Simulation summary

MgAg2GeSe4 (I-4)
functional: LDA
formation enthalpy: -0.4 eV/atom

MoPtNi2 (I4/mmm)
functional: TM
formation enthalpy: -0.1 eV/atom